First-principles data

Crystal  Space group  Theory  Remark  Energy of mixing from Pt and Ru in the Fm-3m structure [meV/atom]
RuPt₃  Pm3̄m  PBEsol  doubtful  32.29
RuPt  P4/mmm  LDA  doubtful  10.62
Ru3Pt  Pm-3m  WC  doubtful: it includes the strain energy of another functional's geometry  -31.61